[r2SCAN+U] Ba2SrFeO6 (space group Fm-3m): volume magnetization μ_0M = 0.31 T, spin polarization at E_F = -100 %
[r²SCAN] NaPt2Se3 (space group P63mc): mean Bader charge on sodium atoms = 0.86 e, mean Bader charge on platinum atoms = -0.05 e, mean Bader charge on selenium atoms = -0.26 e
[r²SCAN] orthorhombic Ir3Co4 (space group Immm): magnitude of the spin contribution to the cobalt magnetic moment in the presence of SOC = 1.99 μB
[r2SCAN+rVV10] tetragonal SnBaF4 (space group P4/nmm): nearest-neighbour bond length d(Sn–F) = 2.07 angstrom, nearest-neighbour bond length d(Ba–F) = 2.61 angstrom
[r²SCAN] GaZrF5 (space group P21/c): bulk/shear modulus ratio = 1.83, speed of longitudinal sound waves = 4.20 km/s, transverse sound velocity = 2.36 km/s, average speed of sound = 2.63 km/s, Debye temp. = 322 K, lower limit of lattice thermal conductivity = 0.84 W/m-K
[r2SCAN+U] triclinic LiCrPO5H (space group P-1): H quadrupolar coupling magnitude = 0.246 MHz, highest H NQR frequency = 0.189 MHz, electric field gradient V_zz at P = -0.89 ×10²¹ V/m², EFG asymmetry (P) = 0.08
[r²SCAN] orthorhombic RuNi2Cr (space group Pmmn): net spin moment = 0.0 μB per atom
[r²SCAN] tetragonal AgMg4Sc3 (space group P4/mmm): ρλ along the worst axis = 21.3 ×10⁻¹⁶ Ω m²
[HSE] KAcO2 (space group R-3m): calculated band gap E_g = 4.5 eV
[r²SCAN] cubic Pd3YS4 (space group Pm-3n): modulus of rigidity = 28.1 GPa, Young's modulus E = 78.1 GPa, Poisson ratio = 0.39, ρ_calc = 6.00 g/cm3, bulk modulus −V(∂P/∂V) = 116 GPa, universal elastic anisotropy index = 0.41
[r²SCAN] Y3Sc4 (space group Immm): Y 4d partial density of states at the Fermi level per eV per Y atom = 0.87, Sc 3d partial density of states at the Fermi level per eV per Sc atom = 0.98
[r²SCAN] Y2Pt4CuSb3 (space group P-4m2): Re ε_r at 633 nm wavelength = 2.3, ε_2 at 633 nm = 12